{"compound": "c-BN", "system": "H(N) defect, neutral, H relaxed off the site, 1e20 defects/cm³", "method": "r2SCAN + T-matrix and Boltzmann transport", "remark": "this method missed its lab check", "reduction of the lattice thermal conductivity at 300 K [%]": 66, "added thermal resistivity at 300 K [m K/kW]": 2.3}
{"compound": "diamond cubic Si", "system": "Se(Si) defect, neutral, 1e20 defects/cm³", "method": "PBEsol (partly with r2SCAN force constants) + T-matrix and Boltzmann transport", "remark": "the same calculation in r2SCAN missed its lab check; rough, as its electronic state depends on the k-points; the force constants are rough; sensitive to a small gap between the defect's levels", "reduction of the lattice thermal conductivity at 300 K [%]": 56, "added thermal resistivity at 300 K [m K/kW]": 9.6}
{"compound": "cubic AlSb", "space_group": "F-43m", "system": "Cl(Sb) defect, neutral, Cl relaxed off the site, like an interstitial beside a vacancy, 1e20 defects/cm³", "method": "PBEsol (partly with r2SCAN force constants) + T-matrix and Boltzmann transport", "remark": "the same calculation in r2SCAN missed its lab check; rough, as a distortion around the defect is nearly unstable", "reduction of the lattice thermal conductivity at 300 K [%]": 68, "added thermal resistivity at 300 K [m K/kW]": 51}
{"compound": "α-Ga2O3", "space_group": "R-3c", "system": "Zn on Ga's site, charge +1, 2 unpaired electrons, no free-carrier scattering, 1e20 defects/cm³, averaged over directions", "method": "HSE06 (partly with r2SCAN force constants) + T-matrix and Boltzmann transport", "remark": "the same calculation in r2SCAN missed its lab check on dopants that give free carriers; the defect's scattering is probably a little low; leaves out scattering by the defect's spin or reorientation; the change in the bonds probably reaches beyond the atoms calculated", "reduction of the lattice thermal conductivity at 300 K [%]": 15, "added thermal resistivity at 300 K [m K/kW]": 12}
{"compound": "bixbyite In2O3", "system": "Ir(In) defect, S6-symmetric In site, charge +1, 1 unpaired electron, no free-carrier scattering, 1e20 defects/cm³", "method": "r2SCAN + T-matrix and Boltzmann transport", "remark": "this method missed its lab check on dopants that give free carriers; the defect's scattering is probably a little low; leaves out scattering by the defect's spin or reorientation", "reduction of the lattice thermal conductivity at 300 K [%]": 5.7, "added thermal resistivity at 300 K [m K/kW]": 4.5}
{"compound": "GaSb-I", "system": "Ta(Ga) defect, neutral, 2 unpaired electrons, 1e20 defects/cm³", "method": "r2SCAN + T-matrix and Boltzmann transport", "remark": "this method missed its lab check; leaves out scattering by the defect's spin or reorientation", "reduction of the lattice thermal conductivity at 300 K [%]": 48, "added thermal resistivity at 300 K [m K/kW]": 26}
{"compound": "3C-SiC", "space_group": "F-43m", "system": "Cu(Si) defect, charge -1, 2 unpaired electrons, no free-carrier scattering, 1e20 defects/cm³", "method": "r2SCAN + T-matrix and Boltzmann transport", "remark": "this method missed its lab check on dopants that give free carriers; the defect's scattering is probably a little low; leaves out scattering by the defect's spin or reorientation; may not be converged in the phonon mesh; rough, as its electronic state depends on the k-points; sensitive to a small gap between the defect's levels", "reduction of the lattice thermal conductivity at 300 K [%]": 73, "added thermal resistivity at 300 K [m K/kW]": 5.3}
{"compound": "zinc-blende ZnSe", "system": "C(Se) defect, charge -2, no free-carrier scattering, 1e20 defects/cm³", "method": "PBEsol (partly with r2SCAN force constants) + T-matrix and Boltzmann transport", "remark": "the same calculation in r2SCAN missed its lab check on dopants that give free carriers; the defect's scattering is probably a little low", "reduction of the lattice thermal conductivity at 300 K [%]": 21, "added thermal resistivity at 300 K [m K/kW]": 14}
{"compound": "3C-GaP", "system": "Cr(Ga) defect, charge -1, 4 unpaired electrons, no free-carrier scattering, 1e20 defects/cm³", "method": "r2SCAN + T-matrix and Boltzmann transport", "remark": "this method missed its lab check on dopants that give free carriers; the defect's scattering is probably a little low; leaves out scattering by the defect's spin or reorientation; rough, as its electronic state depends on the k-points", "reduction of the lattice thermal conductivity at 300 K [%]": 78, "added thermal resistivity at 300 K [m K/kW]": 35}
{"compound": "α-Al2O3", "space_group": "R-3c", "system": "S(O) defect, charge +4, S relaxed off the site, like an interstitial beside a vacancy, no free-carrier scattering, 1e20 defects/cm³, averaged over directions", "method": "PBEsol (partly with r2SCAN force constants) + T-matrix and Boltzmann transport", "remark": "the same calculation in r2SCAN missed its lab check on dopants that give free carriers; the defect's scattering is probably a little low", "reduction of the lattice thermal conductivity at 300 K [%]": 38, "added thermal resistivity at 300 K [m K/kW]": 17}